Computed values

Au [Im-3m]; r²SCAN+SOC; computed band gap 0.00 eV [lab value: Au (Fm-3m): band gap 0 eV (a metal, no gap)]
Ti2TaAlIr4Co8 [Fmm2]; DFT-PBEsol; computed band gap 0.00 eV
Ti-Ga-Sn compound Ti4GaSn [P-6m2], (11-20) surface plane, 6.9-Å-thick slab; DFT-PBEsol; computed band gap 0.00 eV
SrCa2PSb [P4mm]; PBE0-1/3; computed band gap 3.11 eV
Sn2Si5 [C2/m], (100) surface, 16.4 Å film, hydrogen-capped; DFT-HSE06; computed band gap 0.87 eV
Mg-Ta-Pt compound MgTaPt2, (110)-cut slab, with a thickness of about 12 Å; DFT-PBEsol; computed band gap 0.00 eV
LaYIrGa [Amm2], (010) surface, 6.2 Å film; HISS; computed band gap 0.00 eV
Ba-Pd-Ag compound BaPd2Ag4 [I4/mmm]; DFT-PBEsol; computed band gap 0.00 eV
sodium tin selenide (Na4SnSe4) [P-42_1c]; HSEsol; computed band gap 2.37 eV [lab value: Na4SnSe4 (tetragonal): band gap 2.17 eV (single crystal)]
Ti-Mn-Co-Sn compound TiMnCoSn [F-43m]; SOGGA; computed band gap 0.00 eV
(001)-oriented low-temperature orthorhombic sodium cyanide surface [Pmmn], 9.7-Å-thick slab; HISS; computed band gap 7.00 eV
Mn-Fe-Co-Pd compound MnFeCoPd [P4mm]; DFT-PBEsol; computed band gap 0.00 eV
In12C2PN3 [P1]; DFT-HSE06; computed band gap 0.00 eV
Co-Fe-Ru-Ni compound Co8FeRu5Ni2 [I-42m]; PBEsol+DMFT; computed band gap 0.00 eV
V-Rh-Ga compound VRh3Ga2 [P4/mmm], (110) surface plane, 4.0-Å-thick slab; DFT-HSE06; computed band gap 0.00 eV
Pd-Ni-Au-In compound PdNi2AuIn6 [Pm]; DFT-r2SCAN; computed band gap 0.00 eV
h-boron nitride; DFT (LDA); computed band gap 3.99 eV [lab value: band gap 5.9 eV (h-BN, approximate)]
Ba2VS4 [I4/mmm]; DFT-HSE06; computed band gap 0.00 eV
Rh-Co compound Rh3Co7 [Amm2], (110) surface plane, 7.8-Å-thick slab; HISS; computed band gap 0.00 eV
IrNiSn4 [P4/mmm], (101) surface, 14.5 Å film; DFT-HSE06; computed band gap 0.00 eV
titanium cobalt germanide (Ti3Co4Ge4) [Immm]; SG4; computed band gap 0.00 eV
MgB2C2 [Pnnm], (001) surface, 8.3 Å film; DFT-PBEsol; computed band gap 1.37 eV
Cd2Zn4STe5 [Cm]; GW (G0W0 from r²SCAN); computed band gap 1.81 eV
ordered Mg0.5Cd0.5Te0.75S0.25 [Cm]; GLLB-SC; computed band gap 2.15 eV